Relaxed structures from a DFT study of randomly placed Re atoms on Al sites in Al (Fm-3m); 12.0 per 100 lattice sites

They can include metastable forms, forms that only their symmetry keeps from distorting, and reference structures, such as a clean host or a free molecule. Many lattices were held, and may come from another functional. Learned potentials proposed many of the starting structures, and made any amorphous part.

A periodic cell (183 Al and 25 Re atoms), relaxed in PBEsol with the lattice free:
208
Lattice="3.9616 -9.9263 9.8837 3.8953 -7.9103 -11.8028 13.7989 5.9637 0.0345" pbc="T T T"
Al 5.923 -7.931 -9.894
Re 8.003 -6.032 -9.862
Al 11.917 -5.92 -9.886
Al 10.135 -3.932 -9.863
Al 13.498 -3.823 -9.901
Al 17.669 -3.907 -9.848
Al 15.663 -1.992 -9.806
Re 5.846 -9.911 -8.111
Al 7.821 -4.018 -8.088
Al 5.954 -5.872 -8.031
Al 9.865 -5.933 -7.982
Al 4.039 -7.899 -7.852
Al 7.73 -7.886 -7.912
Al 13.737 -5.833 -7.863
Al 13.594 -2.004 -7.881
Al 9.776 -9.91 -7.816
Al 11.84 -7.973 -7.825
Al 17.84 -5.852 -7.808
Al 15.766 -3.875 -7.805
Al 15.72 0.079 -7.773
Re 11.794 -4.072 -7.75
Al 7.488 -9.846 -6.026
Al 9.821 -4.037 -5.957
Al 9.764 -11.851 -5.872
Al 9.779 -7.942 -5.913
Re 5.919 -7.714 -5.916
Al 4.004 -5.875 -5.869
Al 7.84 -5.924 -5.868
Al 11.764 -5.937 -5.869
Al 15.759 -5.827 -5.937
Al 6.012 -3.981 -5.865
Al 13.697 -3.932 -5.874
Al 18.072 -3.911 -5.926
Al 7.901 -1.99 -5.916
Al 15.758 -1.996 -5.887
Al 13.784 0.003 -5.877
Al 11.819 -9.909 -5.798
Al 13.78 -7.848 -5.823
Al 17.746 -7.767 -5.821
Re 1.964 -3.963 -5.825
Al 11.669 -2.016 -5.83
Re 5.898 -11.995 -5.743
Al 15.857 -11.871 -3.986
Al 4.041 -7.882 -4.022
Al 9.749 -13.938 -3.907
Al 7.804 -11.856 -3.859
Al 5.956 -9.92 -3.857
Al 9.725 -9.936 -3.908
Al 7.794 -7.917 -3.918
Al 15.796 -7.807 -3.885
Re 5.952 -5.923 -3.879
Al 4.009 -4.039 -3.921
Al 15.828 -3.923 -3.898
Al 13.729 -1.946 -3.851
Al 11.67 -0.023 -3.895
Al 15.761 0.027 -3.936
Al 13.76 1.895 -3.926
Al 11.821 -11.999 -3.79
Al 13.878 -9.928 -3.847
Al 17.787 -9.944 -3.826
Al 11.826 -7.956 -3.805
Al 9.828 -5.94 -3.848
Al 13.781 -5.854 -3.836
Al 17.795 -5.868 -3.811
Al 7.867 -3.969 -3.779
Al 11.712 -3.928 -3.758
Al 5.981 -2.025 -3.842
Al 9.729 -1.983 -3.824
Al 7.88 -0.039 -3.823
Al 19.683 -7.916 -3.744
Re 15.802 -13.833 -2.199
Re 7.895 -9.899 -1.96
Al 9.797 -8.028 -1.959
Al 4.053 -5.951 -1.966
Al 7.796 -5.85 -1.957
Re 15.754 -5.855 -1.995
Al 3.929 -2.001 -2.035
Re 7.871 -2 -1.971
Al 5.949 0.038 -1.964
Re 9.843 0.157 -1.982
Al 11.732 2.064 -1.951
Al 7.808 -13.979 -1.871
Al 13.92 -12.001 -1.868
Al 9.765 -11.928 -1.869
Al 11.863 -9.981 -1.888
Re 19.647 -10.004 -1.855
Al 15.752 -9.925 -1.877
Al 5.932 -7.912 -1.924
Al 13.877 -7.877 -1.931
Al 17.687 -7.905 -1.894
Al 11.74 -5.916 -1.893
Re 9.837 -4.067 -1.94
Al 1.896 -3.94 -1.927
Re 5.822 -3.914 -1.904
Al 13.878 -3.917 -1.909
Al 17.713 -3.887 -1.892
Al 11.545 -1.934 -1.86
Al 15.856 -1.882 -1.907
Al 13.776 0.036 -1.854
Al 13.683 4.05 -1.938
Al 9.924 -15.811 -1.798
Al 17.624 -11.866 -1.828
Al 5.979 -11.804 -1.839
Al 21.611 -11.845 -1.829
Al 11.81 -13.925 -1.691
Al 7.899 -7.936 -0.05
Al 7.95 -3.856 -0.088
Al 5.976 -1.979 -0.071
Al 2.01 -1.906 -0.102
Al 8.024 -0.132 -0.109
Al 9.799 2.124 -0.143
Al 7.799 -15.846 0.045
Re 9.693 -13.826 0.021
Al 7.86 -11.911 0.014
Al 9.77 -9.909 0.016
Al 13.857 -9.907 0.021
Al 5.909 -9.833 -0.047
Al 19.617 -7.958 -0.021
Re 3.976 -7.862 0
Al 11.805 -7.945 0.008
Al 15.734 -7.841 0.029
Al 9.789 -5.953 -0.036
Al 17.688 -5.95 -0.004
Al 5.9 -5.897 -0.001
Al 13.84 -5.887 -0.021
Al 3.963 -3.885 -0.048
Al 11.697 -3.925 -0.038
Al 15.838 -3.924 -0.021
Al 13.757 -1.957 -0.036
Al 4.029 0.041 0.008
Al 11.641 0.005 -0.026
Al 15.846 0.002 0.03
Al 13.651 2.114 0.003
Re 11.762 4.101 0.004
Al 11.748 -11.892 0.067
Re 15.738 -11.726 0.081
Al 17.681 -9.926 0.061
Al 6.064 2.031 0.06
Re 9.879 -2.002 0.226
Al 13.798 -3.956 1.933
Al 1.94 -3.926 1.871
Al 17.759 -3.945 1.911
Al 11.692 2.139 1.891
Al 7.856 -13.911 2.026
Al 13.883 -11.95 1.992
Al 9.799 -11.945 1.986
Al 9.879 -7.976 2.035
Al 5.844 -7.935 1.96
Al 7.904 -5.99 2.003
Al 11.787 -5.967 2.022
Al 3.961 -5.948 1.974
Al 5.945 -3.969 2.027
Al 3.944 -2.032 1.985
Al 7.957 -2.036 2.001
Al 11.85 -1.993 2.009
Al 15.834 -2.003 1.962
Al 5.97 -0.028 1.97
Al 9.878 -0.024 2.015
Al 13.798 0.06 1.95
Al 5.905 -11.933 2.058
Al 7.858 -9.893 2.064
Al 11.876 -9.927 2.075
Al 15.676 -9.923 2.095
Al 17.718 -7.957 2.092
Al 13.758 -7.924 2.102
Al 15.771 -5.933 2.092
Al 9.88 -3.986 2.057
Re 13.713 -9.968 4.039
Al 5.826 -9.888 4.032
Al 3.901 -7.995 4.041
Al 5.864 -5.989 4.015
Al 17.754 -5.987 4.044
Al 7.961 -4.042 4.026
Al 15.836 -3.978 3.977
Al 3.765 -3.921 4.017
Al 13.882 -1.985 4.031
Al 15.775 -0.011 4.024
Al 11.882 0.054 3.984
Al 7.888 -11.985 4.053
Al 9.863 -9.898 4.087
Al 7.887 -7.956 4.079
Al 15.61 -7.976 4.05
Al 13.754 -5.836 4.122
Al 9.96 -2.018 4.117
Al 11.807 -7.958 4.219
Al 9.963 -6.059 4.209
Al 11.911 -3.976 4.172
Al 5.808 -11.925 5.935
Al 15.76 -5.958 5.917
Re 14.079 -3.84 5.929
Al 7.899 -9.94 5.982
Al 5.744 -8.029 5.958
Re 9.733 -8.041 6.012
Al 13.746 -7.917 5.994
Al 7.872 -6.015 5.958
Al 3.881 -5.904 5.972
Re 11.896 -5.896 6.044
Al 9.914 -4.002 6.03
Re 17.575 -4.046 5.984
Al 11.991 -1.951 5.991
Al 15.843 -1.98 5.98
Al 11.856 -7.896 7.81
Al 13.868 -5.776 7.822
Al 5.812 -9.896 7.863
Al 7.859 -7.93 7.861
Al 9.941 -6.039 7.853
Al 3.845 -8.011 7.962
Al 15.773 -3.957 7.981

A periodic cell (183 Al and 25 Re atoms), relaxed in PBEsol with the lattice free:
208
Lattice="3.9634 -7.9225 -11.8249 -11.8234 3.9877 -7.8787 7.8568 11.8631 -3.9512" pbc="T T T"
Al -0.061 6.102 -21.755
Al -1.9 3.944 -21.595
Al -5.937 -2.063 -19.711
Al -3.964 0.102 -19.701
Al -3.921 3.933 -19.701
Al 0.08 3.939 -19.661
Al -1.954 5.973 -19.689
Al 1.982 5.957 -19.669
Al -0.061 7.942 -19.679
Al -1.887 1.986 -19.644
Al -5.844 -3.972 -17.847
Al -7.904 -2.157 -17.793
Al -3.918 -2.006 -17.83
Al -5.962 -0.011 -17.788
Re 0.008 1.989 -17.783
Al -1.887 0.058 -17.738
Al -3.991 2.02 -17.709
Al -1.843 3.938 -17.678
Al 5.877 3.955 -17.74
Al -3.975 5.93 -17.729
Re 3.948 5.929 -17.703
Al -0.012 6 -17.653
Al 2.022 7.897 -17.739
Al -2.04 7.989 -17.66
Al 0.013 9.954 -17.705
Al 3.809 1.879 -17.605
Al 1.884 3.916 -17.531
Al 0.221 0.041 -15.892
Al 0.041 -3.993 -15.753
Al -5.854 -2.063 -15.834
Al -1.846 -1.975 -15.786
Al 1.997 -2.008 -15.773
Al -7.824 -0.087 -15.801
Al -3.878 0.001 -15.807
Al -1.803 2.04 -15.845
Al 5.942 1.966 -15.769
Al -6.004 2.063 -15.792
Al -3.949 3.961 -15.826
Al 3.892 3.998 -15.771
Al 5.887 5.924 -15.793
Al 1.963 6.011 -15.758
Al -1.991 9.958 -15.753
Al -1.929 -5.897 -15.74
Al -3.867 -3.996 -15.694
Al 3.783 -0.037 -15.728
Al 7.888 3.933 -15.678
Re -0.038 4.148 -15.724
Al -1.948 5.974 -15.732
Al 3.94 7.846 -15.744
Al -4.042 7.96 -15.745
Al 0.063 8.027 -15.745
Al 2.072 9.893 -15.697
Re 2.023 1.976 -15.612
Re -0.002 -1.987 -13.866
Al -1.834 0.017 -13.877
Al -7.935 2.019 -13.857
Al -3.915 2.052 -13.892
Al 0.068 2.064 -13.934
Al -6.009 3.971 -13.864
Al 1.911 3.983 -13.856
Al 0.073 6.055 -13.857
Al -1.906 -3.98 -13.813
Al 2.002 -3.937 -13.825
Re 3.956 -1.979 -13.79
Al -3.918 -1.944 -13.802
Al 1.928 -0.047 -13.841
Al 5.825 -0.035 -13.817
Al -5.869 0.083 -13.824
Al 3.929 2.026 -13.831
Al 7.93 2.007 -13.759
Al -1.884 3.984 -13.827
Al -3.973 5.876 -13.84
Al -6.012 7.867 -13.817
Al -1.998 7.936 -13.824
Re 1.931 7.987 -13.813
Al 3.938 9.721 -13.753
Al 0.094 9.926 -13.778
Al -4.007 10.012 -13.823
Al -1.978 11.911 -13.787
Al 0.097 -6.076 -13.734
Re 9.747 3.944 -13.658
Al 5.78 4.038 -13.712
Al 7.86 5.904 -13.603
Al 3.787 6.001 -13.646
Al 5.966 7.754 -13.617
Re 1.965 1.991 -12.051
Al 3.808 -0.013 -11.959
Al 0.05 -3.998 -11.902
Al 3.923 -3.947 -11.901
Al -1.891 -2.007 -11.875
Al 1.923 -2.003 -11.913
Al 5.796 -1.955 -11.86
Al 0.049 0.063 -11.944
Al 5.893 1.904 -11.869
Al -1.934 1.968 -11.863
Al 9.823 5.942 -11.853
Al -4 7.89 -11.886
Re 7.982 8.045 -11.886
Al -5.93 9.916 -11.858
Al -1.964 9.909 -11.854
Al -2.046 13.945 -11.906
Al 2.052 -6.11 -11.779
Al -3.883 0.06 -11.835
Al -9.84 1.913 -11.802
Al -5.799 2.069 -11.779
Al 0.007 3.856 -11.804
Al -7.912 3.98 -11.835
Al 3.755 4.01 -11.77
Al 7.801 3.952 -11.801
Al -5.911 5.861 -11.841
Al -1.891 5.927 -11.845
Al 3.85 7.86 -11.759
Al 0.075 7.96 -11.774
Al 2.016 9.853 -11.768
Al -4.06 11.916 -11.833
Al 0.115 11.883 -11.837
Al -7.723 0.075 -11.739
Al -3.831 3.957 -11.737
Re 5.763 5.83 -11.727
Al 1.826 6.084 -11.669
Al 1.877 0.09 -9.95
Re -0.147 5.989 -9.972
Al 7.821 6.024 -9.959
Al -0.045 13.956 -9.986
Al 1.983 -3.954 -9.862
Al 0.003 -2.059 -9.852
Al -2.016 -0.078 -9.899
Al 5.752 -0.017 -9.89
Re -0.219 1.749 -9.902
Re -3.699 2.049 -9.869
Al 3.812 1.955 -9.943
Al 1.643 3.825 -9.865
Al -9.866 3.988 -9.871
Al 5.833 3.973 -9.872
Al -5.932 7.909 -9.856
Al -1.986 7.914 -9.909
Al 6.06 7.914 -9.907
Al 9.805 7.892 -9.878
Al -7.872 9.919 -9.88
Al -3.926 9.922 -9.861
Al -1.981 11.962 -9.893
Al 3.846 -1.921 -9.805
Al -5.733 0.178 -9.825
Al -7.878 2.087 -9.787
Al -1.705 3.902 -9.754
Al -5.847 3.972 -9.804
Al -7.937 5.911 -9.823
Al -3.916 5.993 -9.82
Al 3.917 6.082 -9.804
Al 3.979 9.809 -9.828
Al 0.041 9.947 -9.829
Al 1.956 12.028 -9.836
Re 2.003 8.052 -9.703
Al 1.782 5.952 -8.071
Re 5.912 9.984 -8.052
Al 1.832 1.918 -7.995
Al -0.074 7.884 -7.981
Al -1.973 -2.035 -7.896
Al 1.973 -1.952 -7.869
Al -0.131 0.045 -7.879
Re 3.806 0.04 -7.947
Al -3.914 0.108 -7.85
Al 5.748 1.921 -7.928
Al -5.832 2.099 -7.888
Al -3.822 3.921 -7.888
Re -7.78 4.038 -7.917
Al 3.79 4.022 -7.947
Al -5.882 5.93 -7.883
Al -1.793 5.862 -7.911
Re 8.009 7.82 -7.86
Al 4.049 8.018 -7.91
Al 3.96 11.887 -7.943
Al -1.916 2.035 -7.83
Al 5.946 6.068 -7.834
Al -3.829 7.961 -7.802
Al -1.971 9.857 -7.754
Al 1.936 9.896 -7.83
Al -0.094 11.924 -7.774
Re 0.084 3.863 -7.713
Al 3.829 1.915 -5.953
Al -3.808 5.935 -6.007
Al -0.016 5.883 -5.968
Re -1.883 7.766 -5.988
Al 7.683 9.778 -6.046
Al 4.093 9.852 -5.955
Al 5.963 11.82 -6.011
Al 1.95 0.02 -5.949
Al -2.001 0.087 -5.877
Re -3.95 2.019 -5.878
Al -5.88 3.935 -5.945
Al -1.912 3.861 -5.901
Al 1.913 3.927 -5.871
Al 3.893 5.966 -5.936
Al 1.894 7.924 -5.873
Al 0.021 -2.083 -5.826
Al 0.097 2.017 -5.808
Re 5.809 7.825 -5.821
Re 7.866 11.793 -4.078
Al -0.009 0.037 -4.009
Re 2.018 1.949 -3.93
Al -2.021 2.035 -3.923
Al 3.849 3.902 -3.935
Al 1.863 5.983 -3.918
Al 3.996 7.94 -3.894
Al 5.932 9.976 -3.94
Al 0.026 3.936 -3.825
Al 0.053 1.862 -1.975
Al 1.919 3.92 -1.971

A periodic cell (183 Al and 25 Re atoms), relaxed in PBEsol with the lattice free:
208
Lattice="0.0644 7.9367 11.8891 0.0167 -11.8513 7.8901 15.7338 0.0243 0.0697" pbc="T T T"
Al 3.842 0.012 0.033
Al 7.851 -0.025 0.08
Al 11.829 -0.075 0.17
Re 7.74 -1.91 1.945
Al 0.069 -2.052 1.992
Al 3.8 -2.007 1.997
Re 12.025 -1.945 2.041
Al 5.881 -0.067 2.004
Al 9.836 -0.057 2.029
Al 1.894 -0.043 2.041
Al 13.865 -0.012 2.059
Al 9.869 -2.122 3.673
Al 11.85 -3.955 3.803
Al 7.924 -3.895 3.767
Re 0.074 -3.982 3.894
Al 11.846 -0.106 3.93
Al 7.863 -0.042 3.916
Al 2.012 2.011 3.921
Al 9.854 1.978 3.921
Al 3.901 -3.935 3.971
Al 1.861 -2.043 4.05
Al 5.969 -2.006 3.974
Al 13.906 -2.014 4.049
Al 0.045 -0.002 4.021
Al 3.941 -0.03 3.977
Al 13.81 2.006 3.976
Al 5.845 2.076 3.95
Al 2.014 -7.782 5.892
Al 5.988 -7.821 5.886
Al 4.022 -5.909 5.915
Al 11.842 -5.821 5.856
Al 1.805 -4.013 5.89
Al 13.987 -4.017 5.896
Al 9.864 -0.057 5.946
Al 0.094 2.044 5.928
Al 9.848 -7.786 6.012
Al 13.762 -7.768 5.958
Re 0.063 -6.044 6.005
Al 7.859 -5.812 6.003
Al 5.959 -3.922 6.05
Al 9.84 -3.946 6.016
Al 3.968 -2.018 5.971
Al 7.915 -2.012 6.016
Al 11.833 -2.044 6.028
Re 0.034 -1.89 6.02
Al 1.975 -0.022 5.988
Al 5.909 0.025 5.995
Al 13.807 -0.042 6.04
Al 11.821 1.906 5.969
Al 7.881 2.043 5.953
Al 3.954 2.106 6.028
Al 13.824 4.009 6.043
Al 2.093 4.015 6.114
Al 1.96 -9.747 7.832
Re 2.023 1.924 7.778
Al 0.09 -11.835 7.882
Al 13.805 -9.771 7.941
Al 3.974 -7.861 7.935
Re 15.697 -7.825 7.89
Al 1.987 -5.991 7.9
Re 7.913 -3.849 7.929
Al 1.944 -2.013 7.918
Al 9.9 -1.998 7.933
Al 13.829 -1.932 7.925
Al 0.089 0.047 7.892
Al 3.881 -0.017 7.923
Re 11.796 -0.029 7.926
Al 9.91 1.923 7.924
Al 7.977 4.024 7.934
Al 5.874 -9.818 7.966
Al 9.86 -9.836 8.03
Al 11.773 -7.709 7.958
Al 13.846 -5.914 8.028
Al 11.909 -4.036 8.026
Al 3.899 -3.93 8.039
Al 15.749 -3.931 7.985
Al 5.923 -1.989 8.009
Al 7.864 0.042 7.991
Al 13.762 1.896 7.988
Al 5.923 2.084 7.96
Al 0.07 3.863 7.979
Al 11.87 3.945 7.958
Re 4.075 4.104 8.008
Al 7.799 -7.786 8.133
Al 5.978 -5.839 8.129
Al 9.763 -5.805 8.091
Al 3.925 2.057 9.746
Al 1.989 3.803 9.75
Al 0.127 -9.711 9.801
Re 2.17 -8.005 9.827
Al 1.946 0.107 9.77
Al 3.921 -9.911 9.861
Al 7.759 -9.802 9.925
Al 11.885 -9.821 9.912
Re 5.707 -7.916 9.921
Al 9.865 -7.753 9.933
Al 13.834 -7.79 9.888
Al 0.274 -6.077 9.949
Re 11.885 -5.922 9.927
Al 9.889 -3.919 9.939
Al 6.001 -3.826 9.915
Al 8.021 -1.958 9.924
Re 3.895 -1.915 9.852
Al 11.869 -1.895 9.917
Al 9.932 -0.061 9.915
Al 5.861 0.013 9.856
Al 13.772 0.007 9.926
Al 11.794 1.909 9.906
Re 15.651 1.951 9.928
Al 7.951 2.063 9.936
Al 13.797 3.924 9.913
Al 5.923 4.028 9.918
Al 9.945 4.052 9.932
Al 0.108 6.043 9.862
Al 3.931 5.981 9.913
Al 7.96 5.97 9.922
Al 11.873 5.986 9.914
Al 3.807 -5.962 9.958
Al 1.953 -3.863 9.964
Al 13.803 -3.938 9.994
Re 7.898 -5.837 10.051
Al 15.666 -1.912 10.094
Al 5.901 -5.908 11.747
Al 0.073 3.895 11.731
Al 7.826 -7.807 11.802
Al 11.837 -7.824 11.839
Al 9.902 -5.89 11.832
Al 11.846 -3.954 11.802
Al 3.917 -3.892 11.764
Al 5.788 -1.889 11.806
Al 2.032 -1.801 11.83
Al 3.861 0.063 11.786
Al 1.992 5.922 11.804
Al 0.221 -7.819 11.885
Al 3.85 -7.813 11.863
Al 13.777 -5.951 11.871
Al 0.061 -3.909 11.893
Al 7.947 -3.855 11.875
Re 9.971 -1.973 11.94
Al 7.979 -0.072 11.89
Al 15.695 0.075 11.929
Al 1.89 1.919 11.855
Al 5.878 2.033 11.91
Al 9.909 2.04 11.9
Al 13.844 2.053 11.893
Al 3.87 3.93 11.918
Al 13.866 5.934 11.947
Al 5.917 5.957 11.925
Re 2.019 -5.83 11.978
Re 13.681 -1.965 11.963
Al 11.873 -0.011 11.972
Al 7.975 4.049 12.03
Al 11.918 4.027 12.101
Al 9.967 5.871 12.206
Al 2.086 -3.879 13.767
Al 5.872 -3.865 13.823
Al 0.063 -1.914 13.78
Re 1.878 0.06 13.779
Al 7.962 1.924 13.813
Re 9.914 3.759 13.824
Al 5.91 -7.777 13.93
Al 9.948 -7.83 13.854
Al 0.17 -5.852 13.901
Al 3.922 -5.892 13.886
Al 7.925 -5.836 13.876
Al 9.97 -3.889 13.875
Al 13.766 -3.912 13.854
Al 7.997 -1.987 13.86
Al 11.903 -2.029 13.944
Al 3.859 -1.742 13.915
Al 9.985 -0.1 13.901
Al 5.931 -0.013 13.856
Al 13.789 0.017 13.944
Al 3.869 1.841 13.935
Al 11.898 1.991 13.93
Al 1.952 3.889 13.909
Al 5.899 4.031 13.883
Al 11.892 -5.828 13.963
Al 15.741 1.983 14.024
Al 13.954 3.969 14.025
Al 0.268 -3.86 15.845
Al 2.069 -1.722 15.844
Al 8.044 -0.011 15.828
Al 1.971 1.906 15.828
Al 6.017 2.02 15.809
Al 9.867 2.077 15.829
Al 5.931 -5.832 15.869
Al 9.965 -5.804 15.853
Al 13.876 -5.789 15.898
Al 7.916 -3.86 15.87
Re 11.893 -3.911 15.908
Al 3.848 -3.828 15.879
Al 9.996 -2.015 15.949
Al 13.874 -2.039 15.939
Al 5.879 -1.901 15.86
Re 4.128 0.104 15.921
Al 11.899 0.079 15.887
Al 15.741 0.117 15.896
Re 13.749 1.992 15.865
Al 2.083 -5.875 15.96
Al 5.948 -3.879 17.817
Al 0.123 -1.909 17.824
Al 3.956 -1.855 17.818
Re 2.069 -3.86 17.905
Al 9.967 -3.929 17.894
Al 13.778 -3.891 17.874
Al 7.973 -1.882 17.886
Al 11.91 -1.922 17.867
